First-principles data

Q: What does DFT (r2SCAN) give for Rb2N2F (space group C2/m, no. 12) (+1.2% shear strain between [001] and [010])?
A: The DOS near EF (about ±0.2 eV) is 0.484 states/eV per atom, the strain energy is 0.131 meV/atom and the tangential stress is 0.157 GPa.

Q: What does DFT (LDA) give for Pt2Pd3Si4 (space group P3m1, no. 156) (at 5 GPa)?
A: The DOS near EF (about ±0.2 eV) is 0.372 states/eV per atom.

Q: What does DFT (r2SCAN) give for MnFe2Ni5 (space group Cmmm, no. 65)?
A: The DOS near EF (about ±0.2 eV) is 0.634 states/eV per atom, the spin polarization P close to the Fermi level is -59.89 % and the maximum atom-resolved spin moment is 3.594 μB.

Task: estimate the DFT (LDA) result for Ba3SiO (space group Pm-3m, no. 221) (on the lattice of Sr3SiO).
Answer: DOS near EF (about ±0.2 eV) 0.293 states/eV per atom

Task: estimate the DFT (PBEsol) result for FeCo2PtN (space group P4/mmm, no. 123) (+2% biaxial strain in the (001) plane, other dimensions held).
Answer: DOS near EF (about ±0.2 eV) 0.891 states/eV per atom, spin polarization P close to the Fermi level -66.23 %, maximum atom-resolved spin moment 2.604 μB, element-resolved orbital moment for the most magnetic element 0.036 μB, strain energy 15.85 meV/atom and average in-plane stress (tensile positive) 11.18 GPa

Q: What does DFT (LDA) give for D019 V3Sn (space group P63/mmc, no. 194)?
A: The DOS near EF (about ±0.2 eV) is 1.330 states/eV per atom.

Task: estimate the DFT (r2SCAN) result for Ba2PtCu (space group Amm2, no. 38).
Answer: DOS near EF (about ±0.2 eV) 0.627 states/eV per atom, Fermi-surface average of vF 4.331 10⁵ m/s, arithmetic mean of the Voigt and Reuss shear moduli 14.60 GPa, VRH Young's modulus 37.68 GPa, relative energy vs. the R3m polymorph 27.06 meV/atom and Poisson's ratio νH in the Hill approximation 0.291

Task: estimate the LAK result for TiW2Mn (space group P4/nmm) (-1.2% biaxial strain in the (001) plane).
Answer: DOS near EF (about ±0.2 eV) 0.505 states/eV per atom, strain energy 5.114 meV/atom and average in-plane stress (tensile positive) -5.230 GPa